First-principles data

At the LAK on r²SCAN geometries level, a Ga atom (bonded to 5 O; 2.43 Å from the defect) at an O vacancy holding one H (charge +1; as H on metal; the missing O was bonded to 2 In and 1 Ga; nearest metals In at 2.0 Å, In at 2.4 Å, Ga at 2.4 Å, Ga at 3.2 Å and Zn at 3.5 Å) in amorphous indium gallium zinc oxide with an atomic ratio of In:Ga:Zn = 3:1:2 (remark: such values missed their lab check; a learned potential made the glass) shows a quadrupole coupling C_Q of ⁷¹Ga of 19.9 MHz.
According to DFT (r2SCAN), a Ga atom (bonded to 4 O; 2.35 Å from the defect) at interstitial H (charge -1; as H on metal; nearest metals In at 1.8 Å, Ga at 2.4 Å, In at 2.6 Å, In at 3.2 Å and Zn at 3.4 Å) in amorphous In-Ga-Zn oxide (In:Ga:Zn = 2:1:1) (remark: such values missed their lab check; a learned potential made the glass; usually not the lowest form at this charge; includes a lasting rearrangement of the glass) has a quadrupole coupling C_Q of ⁷¹Ga of -14.0 MHz and a field-gradient asymmetry η of 0.24.
At the HSE06 on r²SCAN geometries level, a Ga atom (bonded to 5 O at 1.87 to 2.13 Å) (the higher in coupling of 2 such) in amorphous InGaZnO$_4$ cooled from the melt at 3 K/ps (no defects, quench #3) (remark: such values missed their lab check; a learned potential made the glass) shows a quadrupole coupling C_Q of ⁷¹Ga of -15.8 MHz.
According to HSE06 on r²SCAN geometries, a Ga atom (bonded to 4 O; 3.71 Å from the defect) at interstitial H (charge -1; as H on metal; nearest metals In at 1.7 Å, Ga at 2.5 Å, Ga at 2.6 Å, Ga at 3.3 Å and Ga at 3.3 Å) in amorphous In-Ga-Zn oxide (In:Ga:Zn = 2:2:1) (remark: such values missed their lab check; a learned potential made the glass; the structure isn't a minimum in HSE06; usually not the lowest form at this charge) has a quadrupole coupling C_Q of ⁷¹Ga of -22.0 MHz.
At the HSE06 on r²SCAN geometries level, a Ga atom (bonded to 4 O at 1.83 to 1.85 Å) in amorphous oxide of Ga and Zn in the atomic ratio 1:1 (no defects, quench #1) (remark: such values missed their lab check; a learned potential made the glass) shows a quadrupole coupling C_Q of ⁷¹Ga of -17.2 MHz.
According to HSE06 on r²SCAN geometries, a Ga atom (bonded to 4 O; 3.12 Å from the defect) at an O vacancy holding two H (charge 0; as two H on metals; the missing O was bonded to 3 In; nearest metals In at 1.7 Å, In at 2.3 Å, In at 2.3 Å, In at 3.1 Å and In at 3.6 Å) in amorphous In-Ga-Zn oxide (In:Ga:Zn = 10:1:1) (remark: such values missed their lab check; a learned potential made the glass; the sign means little, as η is near 1) has a quadrupole coupling C_Q of ⁷¹Ga of -14.9 MHz.
According to LAK on r²SCAN geometries, a Ga atom (neighbours O at 1.88, 1.92, 1.93 and 2.32 Å; H at 1.53 Å; nearest metal Ga at 3.08 Å; 1.53 Å from the defect) at an O vacancy holding one H (charge -1; as H on metal; the missing O was bonded to 1 In and 2 Ga; nearest metals Ga at 1.7 Å, In at 1.8 Å, Ga at 2.3 Å, Ga at 3.2 Å and Ga at 3.3 Å) in amorphous indium gallium zinc oxide with an atomic ratio of In:Ga:Zn = 1:4:1 (remark: such values missed their lab check; a learned potential made the glass; metals trap two of the electrons, and in HSE06 such forms are almost never as stable as charge +1) has a quadrupole coupling C_Q of ⁷¹Ga of -25.6 MHz and a field-gradient asymmetry η of 0.75.
According to HSE06 on r²SCAN geometries, a Ga atom (bonded to 5 O; 2.96 Å from the defect) at an O vacancy holding one H (charge +1; as H on metal; the missing O was bonded to 3 Ga; nearest metals Ga at 1.8 Å, Ga at 1.9 Å, Ga at 2.4 Å, Ga at 3.3 Å and Ga at 3.6 Å) in Ga$_2$O$_3$ (amorphous) (remark: such values missed their lab check; a learned potential made the glass) has a quadrupole coupling C_Q of ⁷¹Ga of 13.7 MHz.